compound, symmetry, measured, theory, result
Pd3Zr2Si4, Cmce, -, r²SCAN, "CIELAB lightness L* 75; CIELAB a* (+ red, − green) -1; b* value 3; CIELAB chroma 3"
Ba2Pt4In3Bi, P-4m2, -, r²SCAN, ⟨V_Bader⟩(Ba) 26.1 Å^3; ⟨V_Bader⟩(Pt) 27.9 Å^3; ⟨V_Bader⟩(In) 20.2 Å^3; ⟨V_Bader⟩(Bi) 25.7 Å^3
RhFeZnO4, Imma, -, r2SCAN+U, compression modulus 193 GPa
CaNiO3, P63mc, -, r2SCAN+U shifted to the HSE06 gap, "E_onset (direct absorption, α = 1/μm) 3.47 eV; computed absorption onset relative to the band gap 0.53 eV; E_onset (direct absorption, α = 10/μm) 3.67 eV; direct contribution to the absorption coefficient at 589 nm 0.00 per μm; ideal PCE at 0.5 μm absorber thickness (direct transitions only) 1.4 %"
CuPt6W, P4/mmm, -, r²SCAN, interband contribution to ε_2 at 3 eV 21; interband contribution to ε_2 at 5 eV 6.9
Y4Ge2N, I4/mmm, -, r²SCAN, optical absorption per unit volume of a small spherical particle in water between 400 and 700 nm 16 μm²/μm³; optical absorption per unit volume of a small spherical particle in water between 700 and 1350 nm 7.6 μm²/μm³
UAc2Cs3S6, C2/m, -, r2SCAN+rVV10, computed E_g^dir 0.30 eV; computed energy gap including spin-orbit interaction 0.17 eV
ZnIr3Ru2, P4/mmm, -, r²SCAN, unscreened free-carrier plasma energy ħω_p 6.80 eV; smallest principal Drude plasma energy ħω_p 5.17 eV; plasmonic figure of merit −ε′/ε″ at 633 nm 0.43; solar energy absorption of an opaque layer 26 %; light transmittance τ_v of a 10 nm layer 10 %; hyperbolic bandwidth 0.00 eV
Sn2InBr5, I4/mcm, -, r2SCAN+rVV10, compression modulus 18 GPa
La3CBi, Pnma, -, r2SCAN+rVV10, La–C nearest-neighbor distance 2.45 Å; La–Bi nearest-neighbor distance 3.37 Å
LaBa2KS4, P2/m, -, r2SCAN+rVV10 shifted to the HSE06 gap, "computed absorption onset relative to the band gap 0.69 eV; E_onset (direct absorption, α = 10/μm) 3.39 eV; direct contribution to the absorption coefficient at 589 nm 0.00 per μm; ideal PCE at 0.5 μm absorber thickness (direct transitions only) 6.4 %"
Al5AgPo8, C2, -, r2SCAN+rVV10, cell volume per atom 33.9 Å³/atom
rocksalt ytterbium arsenide, -, "density = 8520 kg/m³ (NaCl structure, single crystal, X-ray lattice constants)", r²SCAN, ρ_calc 8.54 g/cm³
CrSrN3, Cmcm, -, r²SCAN, volume magnetization μ_0M 0.17 T; spin polarisation at the Fermi level 69 %
IrCo3, Cmmm, -, HSE06, computed bandgap 0.00 eV
Am2CuCsS4, Cmcm, -, r2SCAN+rVV10, Cu 3d partial density of states at the Fermi level per eV per Cu atom 0.29; Am 6d partial density of states at the Fermi level per eV per Am atom 0.082; Am 5f partial density of states at the Fermi level per eV per Am atom 1.58; S 3p partial density of states at the Fermi level per eV per S atom 0.27